First-principles data

[ωB97X-D3(BJ)] the gas-phase protolysis MoH2(EtCp)2 + HCOOH → MoH(EtCp)2(HCOO) + H2: bond length r(Mo–H) (reactant 1, reacting bond) = 1.67 Å, Mayer bond order of the reacting Mo-H bond in the first reactant = 0.84, Hirshfeld partial charge on the Mo atom of the first reactant = 0.35 e, r(H-O) for the reacting bond of reactant 2 = 0.97 Å, Mayer bond order of the reacting H-O bond in the second reactant = 0.95